Task: estimate the r²SCAN result for an O atom (bonded to 1 In, 1 Ga and 2 Zn; 3.09 Å from the defect) at interstitial H (charge -1; as H on metal; nearest metals Ga at 1.6 Å, Zn at 2.3 Å, Zn at 2.5 Å, In at 3.1 Å and Ga at 3.1 Å) in amorphous InGaZnO4 (cooled at 270 K/ps) (remark: not checked against measurements; a learned potential made the glass; usually not the lowest form at this charge; without the cell's charged background, about 0.2 eV higher per unit of positive charge; with the core hole its sign may differ).
Answer: initial-state O 1s binding-energy shift (relative to its element's mean in the defect-free film) 0.00 eV and initial-state O 1s binding-energy shift (relative to the same atom without the defect) -0.05 eV

Task: estimate the r²SCAN result for an O atom (bonded to 1 In, 2 Ga and 1 Zn; 2.86 Å from the defect) at an O vacancy holding one H (charge +1; as H on metal; the missing O was bonded to 1 In and 2 Ga; nearest metals Ga at 1.9 Å, In at 2.0 Å, Ga at 2.9 Å, In at 3.1 Å and Zn at 3.3 Å) in amorphous mixed oxide of indium, gallium and zinc in the atomic proportions 1:2:1 (remark: not checked against measurements; a learned potential made the glass; includes a lasting rearrangement of the glass; without the cell's charged background, about 0.2 eV higher per unit of positive charge; with the core hole its sign may differ).
Answer: initial-state O 1s binding-energy shift (relative to its element's mean in the defect-free film) -0.25 eV and initial-state O 1s binding-energy shift (relative to the same atom without the defect) -0.20 eV

Task: estimate the r²SCAN result for an O atom (bonded to 2 In, 1 Ga and 1 Zn; 2.94 Å from the defect) at interstitial H (charge +1; as a hydroxyl; nearest metals In at 2.7 Å, Ga at 2.7 Å, In at 2.7 Å, In at 2.8 Å and In at 2.9 Å) in amorphous In-Ga-Zn oxide (In:Ga:Zn = 4:1:1) (remark: not checked against measurements; a learned potential made the glass; without the cell's charged background, about 0.2 eV higher per unit of positive charge; with the core hole its sign may differ).
Answer: initial-state O 1s binding-energy shift (relative to its element's mean in the defect-free film) 0.38 eV and initial-state O 1s binding-energy shift (relative to the same atom without the defect) 0.10 eV

Task: estimate the r²SCAN result for an O atom (bonded to 3 Ga; 1.85 Å from the defect) at interstitial H (charge -1; as a hydroxyl; nearest metals Ga at 2.4 Å, Ga at 2.5 Å, Ga at 2.5 Å, Ga at 2.6 Å and Ga at 2.9 Å) in non-crystalline Ga$_{2}$O$_{3}$ (remark: not checked against measurements; a learned potential made the glass; metals trap two of the electrons, and in HSE06 such forms are almost never as stable as charge +1; without the cell's charged background, about 0.2 eV higher per unit of positive charge; with the core hole its sign may differ).
Answer: initial-state O 1s binding-energy shift (relative to its element's mean in the defect-free film) 0.45 eV and initial-state O 1s binding-energy shift (relative to the same atom without the defect) 0.03 eV

Task: estimate the r²SCAN result for an O atom (neighbours Zn at 1.83 Å (which has 3 O), Zn at 1.92 Å (4 O), In at 2.12 Å (6 O), Zn at 2.50 Å (5 O); 3.26 Å from the defect) at an O vacancy holding one H (charge +1; as H on metal; the missing O was bonded to 1 In and 2 Zn; nearest metals Zn at 1.8 Å, In at 2.0 Å, Zn at 3.0 Å, Zn at 3.1 Å and Ga at 3.1 Å) in amorphous mixed oxide of indium, gallium and zinc in the atomic proportions 1:1:4 (remark: not checked against measurements; a learned potential made the glass; without the cell's charged background, about 0.2 eV higher per unit of positive charge; with the core hole its sign may differ).
Answer: initial-state O 1s binding-energy shift (relative to its element's mean in the defect-free film) 0.12 eV and initial-state O 1s binding-energy shift (relative to the same atom without the defect) 0.47 eV

Task: estimate the r²SCAN result for an O atom (bonded to 2 Ga and 2 Zn; to 2 Ga and 1 Zn without the defect; 2.82 Å from the defect) at an O vacancy (charge +2; the missing O was bonded to 1 Ga and 3 Zn; nearest metals Zn at 2.0 Å, Zn at 2.3 Å, Zn at 2.5 Å, Ga at 3.2 Å and Ga at 3.2 Å) in a-GaZnO (Ga:Zn = 1:1) (remark: not checked against measurements; a learned potential made the glass; includes a lasting rearrangement of the glass; without the cell's charged background, about 0.2 eV higher per unit of positive charge; with the core hole its sign may differ).
Answer: initial-state O 1s binding-energy shift (relative to its element's mean in the defect-free film) 0.84 eV and initial-state O 1s binding-energy shift (relative to the same atom without the defect) 1.01 eV

Q: What does r²SCAN give for an O atom (bonded to 1 Ga and 3 Zn; 2.51 Å from the defect) at interstitial H (charge +1; as a hydroxyl; nearest metals Zn at 2.3 Å, Zn at 2.4 Å, Zn at 2.5 Å, Zn at 2.7 Å and Zn at 2.7 Å) in a-GaZnO (Ga:Zn = 1:5) (remark: not checked against measurements; a learned potential made the glass; includes a lasting rearrangement of the glass; without the cell's charged background, about 0.2 eV higher per unit of positive charge; with the core hole its sign may differ)?
A: The initial-state O 1s binding-energy shift (relative to its element's mean in the defect-free film) is 0.15 eV and the initial-state O 1s binding-energy shift (relative to the same atom without the defect) is -0.01 eV.

Task: estimate the r²SCAN result for an O atom (bonded to 3 In; 2.17 Å from the defect) at interstitial H (charge +1; as a hydroxyl; nearest metals Zn at 2.3 Å, In at 2.5 Å, Zn at 2.6 Å, In at 2.6 Å and In at 2.8 Å) in amorphous mixed oxide of indium, gallium and zinc in the atomic proportions 2:2:1 (remark: not checked against measurements; a learned potential made the glass; without the cell's charged background, about 0.2 eV higher per unit of positive charge; with the core hole its sign may differ).
Answer: initial-state O 1s binding-energy shift (relative to its element's mean in the defect-free film) -0.79 eV and initial-state O 1s binding-energy shift (relative to the same atom without the defect) 0.00 eV